DFT results

1. amorphous Si3N4 with 4.3 NH2 and 4.3 NH per nm², H2O adsorbed on a full inhibitor layer of benzotriazole (bound by benzotriazole + NH2* → C6H4N3* + NH3; 3.4 per nm²), 1.16 nm² cell, gas at 10 Pa: transition-state theory on ωB97M-V//r2SCAN+rVV10 (remark: r2SCAN+rVV10 missed its lab check on layers' densities and losses; one patch of a glass that a learned potential made; the slab has a lower form) log₁₀ of the equilibrium fractional surface coverage of the undissociated molecule at 250 °C, reactions excluded -6.3
2. amorphous SiO2 with 4.1 OH/nm², H2O adsorbed on a full inhibitor layer of 2,2,6,6-tetramethyl-3,5-heptanedione (enol) (bound by Hthd + OH* → C11H19O2* + H2O; 1.4 per nm²), supercell area 1.45 nm², p_gas = 10 Pa: transition-state theory on r2SCAN+rVV10 (remark: this method missed its lab check on layers' densities and losses; one patch of a glass that a learned potential made; the reference surface relaxed to a lower form; the slab has a lower form) log₁₀ of the equilibrium fractional surface coverage of the undissociated molecule at 250 °C, reactions excluded -6.9
3. Ru (0001), bare, bis(cyclopentadienyl)nickel adsorbed, supercell area 1.01 nm², p_gas = 10 Pa: transition-state theory on rev-vdW-DF2//r2SCAN+rVV10 (remark: this method missed its lab check on desorption; crowded by its periodic images; the adsorbed molecule has a nearly broken bond) log₁₀ of the equilibrium fractional surface coverage of the undissociated molecule at 250 °C, reactions excluded 0.0
4. W (110), bare, (cyclopentadienyl)tris(dimethylamido)hafnium adsorbed on a full inhibitor layer of 2,2,6,6-tetramethyl-3,5-heptanedione (enol) (bound by Hthd → C11H19O2* + ½ H2; 1.3 per nm²), supercell area 1.48 nm², p_gas = 10 Pa: transition-state theory on r2SCAN+rVV10 (remark: not checked against measurements; with estimated vibrations) log₁₀ of the equilibrium fractional surface coverage of the undissociated molecule at 250 °C, reactions excluded -8.6
5. pristine TiN(100), HfI4 adsorbed, supercell area 1.16 nm², p_gas = 10 Pa: transition-state theory on rev-vdW-DF2//r2SCAN+rVV10 (remark: not checked against measurements) log₁₀ of the equilibrium fractional surface coverage of the undissociated molecule at 250 °C, reactions excluded 0.0
6. amorphous Al2O3 with 7.2 OH per nm², H2 adsorbed on a full inhibitor layer of methanethiol (bound by MeSH + OH* → CH3S* + H2O; 4.5 per nm²), 1.11 nm² cell, gas at 10 Pa: transition-state theory on r2SCAN+rVV10 (remark: this method missed its lab check on layers' densities and losses; one patch of a glass that a learned potential made; the slab has a lower form) log₁₀ of the equilibrium fractional surface coverage of the undissociated molecule at 250 °C, reactions excluded -7.7
7. bare Cu(111), bis(ethylcyclopentadienyl)ruthenium adsorbed on a full inhibitor layer of hexafluoroacetylacetone (enol) (bound by Hhfac → C5HO2F6* + ½ H2; 2.7 per nm²), 1.48 nm² cell, gas at 10 Pa: transition-state theory on optB88-vdW//r2SCAN+rVV10 (remark: not checked against measurements; the inhibitors move aside, over an unknown barrier; with estimated vibrations) log₁₀ of the equilibrium fractional surface coverage of the undissociated molecule at 250 °C, reactions excluded -7.7
8. amorphous HfO2 with 6.7 OH/nm², (cyclopentadienyl)tris(dimethylamido)hafnium adsorbed on a full inhibitor layer of (dimethylamino)trimethylsilane (bound by SiMe3(NMe2) + H* → SiC3H9* + C2H7N; 2.5 per nm²), supercell area 1.19 nm², p_gas = 10 Pa: transition-state theory on optB88-vdW//r2SCAN+rVV10 (remark: not checked against measurements; one patch of a glass that a learned potential made; with estimated vibrations) log₁₀ of the equilibrium fractional surface coverage of the undissociated molecule at 250 °C, reactions excluded -5.1
9. amorphous TiO2 with 4.1 OH/nm², ethanol adsorbed, supercell area 1.46 nm², p_gas = 10 Pa: transition-state theory on optB88-vdW//r2SCAN+rVV10 (remark: not checked against measurements; one patch of a glass that a learned potential made) log₁₀ of the equilibrium fractional surface coverage of the undissociated molecule at 250 °C, reactions excluded -3.0
10. wurtzite CoO(0001) with 5.7 bridging OH per nm² (a model of native cobalt oxide), bis(cyclopentadienyl)ruthenium adsorbed, supercell area 1.40 nm², p_gas = 10 Pa: transition-state theory on rev-vdW-DF2//r2SCAN+rVV10 (remark: not checked against measurements; this method nearly closes the oxide's gap) log₁₀ of the equilibrium fractional surface coverage of the undissociated molecule at 250 °C, reactions excluded -7.7